Task: estimate the r2SCAN on r2SCAN+rVV10 geometries result for an unsupported 6-cation-layer HfO2 (001) slab cleaved from the monoclinic P21/c phase (2×1 cell, bare, 1 La on Hf sites and 1 F on O sites per 53 Å² cell, dopants in the outermost cation layer) (remark: the same calculation in r2SCAN+rVV10 missed its lab check).
Answer: dopant segregation energy (mid-film reference, negative when segregation is favored) -3.105 eV per La